Simulation summary

Formula; Space group; System; Theory; Remark; Result
Be₂MgS₃; Cc, monoclinic; Ho incorporated on the Mg sublattice; r2SCAN with HSE06 band edges; "further charges may be stable; 4f levels left out"; "trap level E_t − E_v (+/0) 3.40 eV; trap depth E_c − E_t (+/0) 0.72 eV"
Pb₆B₁₀O₂₁; P-1, triclinic; F incorporated on the O sublattice, 2i position, fractional coordinates 0.45, 0.78, 0.47; r2SCAN with HSE06 band edges; -; "trap level E_t − E_v (+/0) 3.12 eV; trap depth E_c − E_t (+/0) 1.24 eV"
NbLaBa₂O₆; C2/m, monoclinic; H at an interstitial site; r2SCAN with HSE06 band edges; -; "trap level E_t − E_v (+/−) 3.77 eV; trap depth E_c − E_t (+/−) 0.81 eV"
ZnCa₂N₂; I4/mmm, tetragonal; Mn incorporated on the Zn sublattice; HSE06; -; "trap level E_t − E_v (+/0) 0.49 eV; trap depth E_c − E_t (+/0) 1.15 eV; trap level E_t − E_v (0/−) 0.61 eV; trap depth E_c − E_t (0/−) 1.04 eV"
DyMoO4Cl; C2/m; Cl vacancy; HSE06; "further charges may be stable; 4f levels left out"; "trap level E_t − E_v (+/0) 3.17 eV; trap depth E_c − E_t (+/0) 0.63 eV"
wurtzite gallium(III) nitride; -; B incorporated on the Ga sublattice complexed with C incorporated on the N sublattice; HSE06; B_Ga–C_N(+3) has rearranged away from the named sites; "trap level E_t − E_v (3+/0) 0.71 eV; trap depth E_c − E_t (3+/0) 2.48 eV"
AcSF; P4/nmm, tetragonal; S self-interstitial; HSE06; -; "trap level E_t − E_v (2+/0) 0.87 eV; trap depth E_c − E_t (2+/0) 2.05 eV"
zirconium diphosphate (ZrP₂O₇); Pnnm, orthorhombic; Al incorporated on the Zr sublattice; r2SCAN with HSE06 band edges; "further charges may be stable; The perfect crystal gains by a distortion that a defect or a carrier set off in another calculation, so it is probably unstable at 0 K, and these numbers are for the undistorted form"; "trap level E_t − E_v (0/−) 1.95 eV; trap depth E_c − E_t (0/−) 4.12 eV"
Al₃BC₃; P6₃cm, hexagonal; antisite Al on the B sublattice, Wyckoff site 4b, x = 1/3, y = 2/3, z = 0.26; HSE06; -; "trap level E_t − E_v (0/2−) 2.03 eV; trap depth E_c − E_t (0/2−) 0.54 eV"
Cs3ZnH5; I4/mcm; H vacancy, site 4c at 0 0 0; r2SCAN with HSE06 band edges; further charges may be stable; "trap level E_t − E_v (+/0) 2.38 eV; trap depth E_c − E_t (+/0) 1.33 eV"
BaTiF6; R-3m; interstitial F; HSE06; -; "trap level E_t − E_v (+/0) 1.42 eV; trap depth E_c − E_t (+/0) 5.30 eV; trap level E_t − E_v (0/−) 2.35 eV; trap depth E_c − E_t (0/−) 4.36 eV"
BiSiTe₃; P-31m, trigonal; Br incorporated on the Te sublattice; r2SCAN+rVV10 with HSE06 band edges; -; "trap level E_t − E_v (+/−) 0.84 eV; trap depth E_c − E_t (+/−) 0.34 eV"